SiH<sub>3</sub>Br adsorbed on the Si-terminated NbSi<sub>2</sub>(10-12) surface was studied in detailed balance with unit sticking on r²SCAN+rVV10//rev-vdW-DF2 (remark: the same calculation in rev-vdW-DF2 missed its lab check on binding energies), where its log10 of the thermal desorption rate constant k<sub>des</sub> in s⁻¹ at 200 °C equals 6.0, its log10 of the thermal desorption rate constant k<sub>des</sub> in s⁻¹ at 300 °C equals 7.9 and its log10 of the thermal desorption rate constant k<sub>des</sub> in s⁻¹ at 400 °C equals 9.1.
polar orthorhombic (Pca21) HfO<sub>2</sub> with La on 6.25% of the cation sites and Nb on 6.25% of the cation sites (fully relaxed, one Hf<sub>28</sub>La<sub>2</sub>Nb<sub>2</sub>O<sub>64</sub> special quasirandom structure (SQS), single-domain, x_1 along the long axis and x_3 along P, with P referenced to fluorite) was studied in r²SCAN (remark: not checked against measurements), where its piezoelectric coefficient d<sub>33</sub> equals -2.1 pm/V, its piezoelectric coefficient d<sub>31</sub> equals -5.8 pm/V, its piezoelectric coefficient d<sub>32</sub> equals -1.3 pm/V, its piezoelectric coefficient d<sub>15</sub> equals -4.3 pm/V, its piezoelectric coefficient d<sub>24</sub> equals 7.6 pm/V and its piezoelectric strain coefficient d33,f of a laterally clamped film, along c equals -4.03 pm/V.
Tetrakis(ethylmethylamido)hafnium adsorbed on a full inhibitor layer of butylphosphonic acid (bound by BuPO3H2 → PC4H10O3* + ½ H2; 5.7 per nm²) on bare Ru(0001) (1.57 nm² cell, gas at 10 Pa) was studied in transition-state theory on rev-vdW-DF2//r²SCAN+rVV10 (remark: not checked against measurements; the reference layer relaxed to a lower form; with estimated vibrations), where its log10 θ<sub>mol</sub>,eq (fractional, non-reactive) at 250 °C equals -10.7.
2H-MoS2 (P63/mmc) with Ta on 12.5% of the Mo sites (2.3×10²¹ cm⁻³) (bulk layered crystal, periodic array of neutral dopants, at the undoped r2SCAN+rVV10 lattice, no spin-orbit coupling) was studied in LAK on r²SCAN+rVV10 geometries (remark: not checked against measurements), where its free-hole count per dopant equals 1.
thermally driven ALD of TaSi<sub>2</sub> on (10-12)-oriented, Si-terminated TaSi<sub>2</sub> with the pulse sequence Ta((CH<sub>3</sub>)<sub>3</sub>CN)(N(CH<sub>3</sub>)<sub>2</sub>)3 → SiH<sub>3</sub>CH<sub>3</sub> (doses: 10 Pa for 2 s then 100 Pa for 10 s, with 5 s purges) was studied in a mean-field microkinetic model on r²SCAN+rVV10//rev-vdW-DF2 (worse than guessing on published processes) (remark: this model missed its lab check; growth from the precursor alone may be false; the model has no sink for the precursor's carbon, so any that stays limits growth; saturation is unsure, as dense layers rebuild the surface; no growth of TaSi2, with solid Si3N4 favoured; that may be false, as this functional puts deposition too far uphill; not yet steady), where its net Si GPC at 300 °C equals 0.00 atoms/nm² and its net Ta GPC at 300 °C equals 0.00 atoms/nm².
Within r²SCAN+rVV10, Zr impurity replacing Hf at the 180° DW on (010) in the polar o-phase (Pca2_1) of Hf<sub>0.5</sub>Zr<sub>0.5</sub>O<sub>2</sub> (no reversal of the tetragonal pattern, no shift between polar layers, [001]-ordered alternating cation planes, defect charge 0 e, site (0, 0, 0) in the nonpolar parent cell, areal defect density on the wall 1/(53 Å²)) (remark: not checked against measurements) is found to have an E<sub>b</sub> to the domain wall (positive if attractive) of 0.024 eV and an absolute domain-to-domain energy difference of the defect of 0.000 eV.
Within r²SCAN+rVV10, the reaction O-[C4H12NSi]* + WCl5 → O-WCl4* + [C4H12NSi]Cl at a full inhibitor layer of bis(dimethylamino)dimethylsilane (bound by SiMe2(NMe2)2 + H* → SiC4H12N* + C2H7N; 1.8 per nm²) on amorphous Al2O3 with 7.2 OH per nm² (1.11 nm² cell) (remark: not checked against measurements; one patch of a glass that a learned potential made; the slab has a lower form) is found to have a reaction energy with the products still adsorbed, referenced to the separated reactants of -1.26 eV and a reaction energy from the separated reactants to the separated products of -0.67 eV.
An Al atom (bonded to 1 H at 1.69 Å and 4 O at 1.84 to 1.92 Å; bonded to the added H; 3.6 Å into the amorphous Al2O3 from the interface) at interstitial H (charge -1; 2.3 Å into the amorphous Al2O3 from the interface) in a stack of orthorhombic Hf<sub>0.5</sub>Zr<sub>0.5</sub>O<sub>2</sub>(100) film on an amorphous Al<sub>2</sub>O<sub>3</sub> substrate was studied in r²SCAN ΔSCF on HSE06 geometries (remark: atoms' shifts narrowly missed their lab check; one small model of the interface; the alloy is an ordered stand-in; includes a wider rearrangement of the stack; atoms move off their sites; the frozen core made Al's shifts 12% off in test molecules), where its defect-induced shift in the Al 2p binding energy of the same atom equals -0.48 eV.